First-principles data

[r²SCAN+rVV10] monoclinic Ba10In2N3 (space group No. 12): E_form = -0.53 eV/atom
[r²SCAN+rVV10] triclinic CsOsH2Br8 (space group No. 2): E_form = -0.56 eV/atom
[r²SCAN] tetragonal Nb4CoNi (space group No. 97): E_form = -0.14 eV/atom
[r²SCAN] orthorhombic BaVN3 (space group No. 63): E_form = -0.99 eV/atom
[r²SCAN] orthorhombic Na3TiF8 (space group No. 63): E_form = -3.07 eV/atom
[r²SCAN+rVV10] rhombohedral LiTlSn2I6 (space group No. 146): E_form = -0.69 eV/atom
[r²SCAN+rVV10] trigonal RbAgSnCl6 (space group No. 163): E_form = -1.36 eV/atom
[r²SCAN+rVV10] trigonal RbZnRuCl6 (space group No. 149): E_form = -1.34 eV/atom
[r²SCAN] rhombohedral La3Ni8Al (space group No. 160): E_form = -0.27 eV/atom
[r²SCAN+rVV10] orthorhombic Y3InSe6 (space group No. 36): E_form = -1.80 eV/atom
[r²SCAN] YMg4Zn2 (space group Cmmm): E_form = -0.18 eV/atom
[r²SCAN] YPS (space group P4/nmm): E_form = -1.74 eV/atom